DFT results

## hydroxylated α-cristobalite SiO2(101) (single silanols, 4.9 OH/nm²), band of the symmetric In-C stretch of CH3 bonded to In (one mode per cell) at the reacting site after the step O-SiMe3* + InMe3 → O-InMe2* + SiMe4 (earlier: SiMe3(NMe2) binds at O-H and loses NMe2 as HNMe2), slab model with a cell area of 1.6 nm²
r²SCAN+rVV10 results
remark: the product may have lower forms
mean bond distance of the stretching bonds: 2.138 Å
axial component of the bond's Cartesian interatomic force constant: 10.5 eV/Å²

## amorphous Si3N4 with 4.3 NH2 and 4.3 NH per nm², band of the C-H stretch of CH3 bonded to N (the 2nd highest in wavenumber of 3 such; one mode per cell) at the reacting site after the step N-H* + Hf(NMe2)4 → N-Hf(NMe2)3* + HNMe2, 1.2 nm² cell
rev-vdW-DF2 results
remark: one small patch, and a learned potential made the glass; the product may have lower forms
mean bond distance of the stretching bonds: 1.107 Å